Computed values

Within r2SCAN meta-GGA, Mg2ZnAl (space group Amm2) is found to have an atomic volume of 19 A^3/atom.